LDA gives the (100) surface of MgMnGe (P4/nmm) (7.7 Å film) a density of states N(E) averaged over approximately EF ± 0.2 eV of 0.750 states/eV per atom, a spin polarization ratio near the Fermi energy of -17.72 % and a maximum spin magnetic moment on a single atom of 3.268 μ_B. HSE06 gives the (100) face of Zr2Co2Sn (P4/mbm, tetragonal) (d_slab = 3.5 Å) a density of states N(E) averaged over approximately EF ± 0.2 eV of 0.575 states/eV per atom. PBEsol gives NiAs-type AlP (P63/mmc) a density of states N(E) averaged over approximately EF ± 0.2 eV of 0.182 states/eV per atom and a mean Fermi velocity ⟨vF⟩ of 5.728 10⁵ m/s. PBEsol gives a slab cut parallel to the (010) plane of CaNiAl (around 8 Å in thickness, indices relative to the ordered structure's axes) a density of states N(E) averaged over approximately EF ± 0.2 eV of 0.451 states/eV per atom. r²SCAN gives the (100) face of La2Ni4P3 (I-4m2, tetragonal) (d_slab = 5.9 Å) a density of states N(E) averaged over approximately EF ± 0.2 eV of 0.675 states/eV per atom. mTASK predicts that the (11-20) face of Be2Zr (P6/mmm, hexagonal) (d_slab = 9.5 Å) has a density of states N(E) averaged over approximately EF ± 0.2 eV of 0.737 states/eV per atom. r²SCAN predicts that a (010) film of AuAg4Sn (about 9 Å thick (on the ordered crystal's own axes), with In for the outermost Sn) has a density of states N(E) averaged over approximately EF ± 0.2 eV of 0.368 states/eV per atom. PBEsol gives the (10-10) surface of Y3Ag2Al (P-3m1) (13.1 Å film) a density of states N(E) averaged over approximately EF ± 0.2 eV of 0.889 states/eV per atom. HSE12s gives the (110) surface of Hf2ZrCo3 (P4/mmm) (8.8 Å film) a density of states N(E) averaged over approximately EF ± 0.2 eV of 0.515 states/eV per atom and a spin polarization ratio near the Fermi energy of 1.39 %. SCAN+rVV10 predicts that Pd6Sb2P (P-62m) has a density of states N(E) averaged over approximately EF ± 0.2 eV of 0.550 states/eV per atom. AM05 gives the (101) surface of Nb2Pd (I4/mcm) (4.0 Å film) a density of states N(E) averaged over approximately EF ± 0.2 eV of 0.900 states/eV per atom. r2SCAN+SOC gives the (100) face of BaMgAg (P4/nmm, tetragonal) (d_slab = 9.4 Å) (remark: doubtful) a density of states N(E) averaged over approximately EF ± 0.2 eV of 0.617 states/eV per atom.